DFT results

Crystal & System & Functional & Result \\
\hline
gaseous BS & name: boron monosulfide & ωB97X-D3(BJ) & B–S interatomic distance 1.605 Å \\
gaseous B(SH)3 & name: tris(sulfanyl)borane & ωB97X-D3(BJ) & B(center)–S(ligand) distance 1.799 Å; θ_S-B-S 120 ° \\